Calculated properties

compound & symmetry & system & method & relative volume variation [%] \\
\hline
Fe2BiTiO6 & R3, rhombohedral & P = 12 GPa & DFT-PBE & -7.422 \\